Q: What does r2SCAN+rVV10 give for Co(0001) (P6_3/mmc) with a PdTe(0001) (P6_3/mmc) overlayer?
A: The work of separation is 2.59 J/m^2, the d_min (film–substrate) is 2.54 angstrom and the contact potential difference Φ(PdTe) − Φ(Co) is -0.470 eV.

Task: estimate the r2SCAN+rVV10 result for InGaO3(10-12) (P6_3/mmc) with a HgCdTe2(001) (P-4m2) [zincblende (100)] overlayer.
Answer: work of separation 0.424 J/m^2, d_min (film–substrate) 2.55 angstrom and interfacial dipole shift -1.03 eV

Q: What does r2SCAN+rVV10 give for Cu3NbSe4(110) (P-43m) with an InSb(110) (F-43m) overlayer?
A: The work of separation is 0.585 J/m^2, the d_min (film–substrate) is 2.46 angstrom and the interfacial dipole shift is 0.142 eV.

Q: What does r2SCAN+rVV10 give for P42/mnm GeO2(110) on Fm-3m ZrO2(110)?
A: The work of separation is 1.61 J/m^2, the d_min (film–substrate) is 1.79 angstrom and the interfacial dipole shift is 2.96 eV.

Task: estimate the r2SCAN+rVV10 result for Zr2N2S(0001) (P6_3/mmc) with a Ge2Sb2Te5(0001) (P-3m1) overlayer.
Answer: work of separation 0.339 J/m^2, d_min (film–substrate) 3.27 angstrom and interfacial dipole shift -0.101 eV

Task: estimate the r2SCAN+rVV10 result for BiVO4(11-1) (C2/c) with a La2O2Se(01-11) (P-3m1) overlayer.
Answer: work of separation 0.612 J/m^2, d_min (film–substrate) 2.12 angstrom and interfacial dipole shift 0.0112 eV

Q: What does r2SCAN+rVV10 give for P6/mmm TaB2(10-12) on P63/mmc Mg(10-10), fit 4?
A: The work of separation is 2.39 J/m^2, the d_min (film–substrate) is 2.47 angstrom and the contact potential difference Φ(TaB2) − Φ(Mg) is 0.446 eV.

Q: What does r2SCAN+rVV10 give for R-3m NaHoS2(10-14) on Fm-3m KI(100)?
A: The work of separation is 0.281 J/m^2, the d_min (film–substrate) is 3.21 angstrom and the interfacial dipole shift is 0.492 eV.

Q: What does r2SCAN+rVV10 give for Pt6Si5(001) (P2_1/m) with a Ti(10-10) (P6_3/mmc) overlayer?
A: The work of separation is 4.59 J/m^2, the d_min (film–substrate) is 2.51 angstrom and the contact potential difference Φ(Ti) − Φ(Pt6Si5) is -1.26 eV.

Q: What does r2SCAN+rVV10 give for CrB4(101) (Pnnm) with a Cu(100) (Fm-3m) overlayer?
A: The work of separation is 3.26 J/m^2, the d_min (film–substrate) is 2.09 angstrom and the contact potential difference Φ(Cu) − Φ(CrB4) is -0.688 eV.

Task: estimate the r2SCAN+rVV10 result for BiO2(001) (C2/c) with a BeO(11-20) (P6_3mc) overlayer.
Answer: work of separation 1.11 J/m^2, d_min (film–substrate) 1.63 angstrom and interfacial dipole shift 0.166 eV

Task: estimate the r2SCAN+rVV10 result for As2Te3(201) (C2/m) with a RbHoO2(10-14) (R-3m) overlayer.
Answer: work of separation 0.334 J/m^2, d_min (film–substrate) 2.24 angstrom and interfacial dipole shift -1.48 eV

Q: What does r2SCAN+rVV10 give for ZnO(10-10) (P6_3mc) with a Zr2N2S(0001) (P6_3/mmc) overlayer?
A: The work of separation is 1.56 J/m^2, the d_min (film–substrate) is 2.07 angstrom and the interfacial dipole shift is 0.227 eV.

Task: estimate the r2SCAN+rVV10 result for NaAlF4(010) (Cmcm) with an AlInAs2(100) (P-4m2) [zincblende (110)] overlayer.
Answer: work of separation 0.195 J/m^2, d_min (film–substrate) 3.16 angstrom and interfacial dipole shift 0.251 eV

Q: What does r2SCAN+rVV10 give for BeO(10-10) (P6_3mc) with a CdZnTe2(100) (P-4m2) [zincblende (110)] overlayer?
A: The work of separation is 0.501 J/m^2, the d_min (film–substrate) is 2.41 angstrom and the interfacial dipole shift is 0.293 eV.

Task: estimate the r2SCAN+rVV10 result for PbS(100) (Fm-3m) with a ScAuSn(100) (F-43m) overlayer.
Answer: work of separation 0.794 J/m^2, d_min (film–substrate) 2.44 angstrom and interfacial dipole shift 0.450 eV

Task: estimate the r2SCAN+rVV10 result for Al2O3(01-12) (R-3c) with a FeSe2(010) (Pnnm) overlayer.
Answer: work of separation 0.803 J/m^2, d_min (film–substrate) 2.55 angstrom and interfacial dipole shift 0.203 eV

Task: estimate the r2SCAN+rVV10 result for P-3m1 Hf2N2S(0001) on P42/nmc ZrO2(101).
Answer: work of separation 3.11 J/m^2, d_min (film–substrate) 2.03 angstrom and interfacial dipole shift -0.0412 eV

Task: estimate the r2SCAN+rVV10 result for YbIn(111) (Pm-3m) with a Th(111) (Fm-3m) overlayer.
Answer: work of separation 2.12 J/m^2, d_min (film–substrate) 3.19 angstrom and contact potential difference Φ(Th) − Φ(YbIn) -0.397 eV

Q: What does r2SCAN+rVV10 give for P-3m1 TiSe2(0001) on Im-3m Ta(111)?
A: The work of separation is 2.20 J/m^2, the d_min (film–substrate) is 2.50 angstrom and the contact potential difference Φ(TiSe2) − Φ(Ta) is 1.54 eV.

Task: estimate the r2SCAN+rVV10 result for Fm-3m PbS(100) on P4/nmm PbBrF(001).
Answer: work of separation 0.331 J/m^2, d_min (film–substrate) 3.28 angstrom and interfacial dipole shift 0.162 eV

Q: What does r2SCAN+rVV10 give for InAs(110) (F-43m) with a Cs2HgO2(001) (I4/mmm) overlayer, lattice match 3?
A: The work of separation is 0.160 J/m^2, the d_min (film–substrate) is 3.67 angstrom and the interfacial dipole shift is -1.10 eV.

Task: estimate the r2SCAN+rVV10 result for Ir3Si4(100) (Pnma) with a ZrW2(100) (Fd-3m) overlayer.
Answer: work of separation 4.84 J/m^2, d_min (film–substrate) 2.40 angstrom and contact potential difference Φ(ZrW2) − Φ(Ir3Si4) -0.352 eV

Task: estimate the r2SCAN+rVV10 result for NaRhO2(10-14) (R-3m) with a MgSe(100) (Fm-3m) overlayer.
Answer: work of separation 0.935 J/m^2, d_min (film–substrate) 2.03 angstrom and interfacial dipole shift 0.362 eV